Computed values

When a 2D sheet of WSSe (space group No. 164) (2L) is calculated with LDA, the ionization energy is 4.67 eV.
When the (11-20) surface of PtSeTe (space group P3m1) (5.9 Å film) is calculated with PBEsol, the surface energy is 0.86 J/m2.
When Ta substituting for Mo (Ta_Mo) in C15 Mo2Zr (space group No. 227) (on 1 of 16 sublattice sites) is calculated with SevenNet-0 (machine-learned potential), the substitution energy is 0.19 eV.
We ran PBE on the (010) surface of CdHg2Zn2Te5 (space group Cm) (6.6 Å film) and found that its calculated smallest direct gap is 1.655 eV.
We ran LDA on Se substituting for Cl (Se_Cl) (next to 1 Mg and 2 Zn) in a sheet of ZnMg2Cl6 (on 1 of 18 sublattice sites) (remark: doubtful) and found that its ionization energy is 7.24 eV.
We ran PBEsol on Au substituting for Ni (Au_Ni) in hexagonal NiMnGe (space group No. 194) (25% Au-doped) and found that its density of states within about 0.4 eV of the Fermi level is 0.594 states/eV per atom, its spin polarisation near the Fermi level is -18.10 %, its net spin moment of the cell is 12.9 μB and its largest spin moment on one atom is 3.862 μB.
We ran PBEsol on Pd6GeSi2(10-10) (space group No. 189) (5.7 Å slab) and found that its density of states within about 0.2 eV of the Fermi level is 0.313 states/eV per atom.
We ran SevenNet-l3i5 (machine-learned potential) on In2NiCo(110) (space group No. 123) (6.6 Å slab) and found that its surface energy is 0.88 J/m2.
We ran RPBE on the (111) surface of antifluorite Be2B (space group Fm-3m) (10.6 Å film) and found that its work function is 4.43 eV.
When a 2D sheet of Bi6Te6Se2S is calculated with PBE, the ionization energy is 5.37 eV.
When P substituting for S (P_S) (site 1 of 2) in Mg4S2SeTe (space group No. 74) (on 1 of 8 sublattice sites) is calculated with revTPSS (remark: doubtful), the net spin moment of the cell is 0.195 μB and the largest spin moment on one atom is 0.028 μB.
When Al5P3As2 (space group No. 44) is calculated with HSE06@PBE, the calculated band gap is 2.15 eV.
When the (100) surface of Rh2Sn (space group Pnma) (8.3 Å film) is calculated with PBEsol, the surface energy is 1.74 J/m2.
When P substituting for S (P_S) (next to 1 Cd and 3 Mg) in MgCd2S3 (space group No. 156) (on 1 of 12 sublattice sites) is calculated with HSE06, the calculated widest gap near the Fermi level is 2.044 eV, the calculated gap between filled and empty levels is 0.000 eV, the net spin moment of the cell is 1 μB and the largest spin moment on one atom is 0.313 μB.
We ran r2SCAN on zinc-blende GdO(110) (5.7 Å slab) (remark: not the ground state) and found that its largest spin moment on one atom is 6.840 μB.
When Zn3HgCdS5(11-20) (space group No. 160) (3.9 Å slab) is calculated with PBE (remark: doubtful: it includes the strain energy of another functional's geometry), the surface energy is 0.21 J/m2.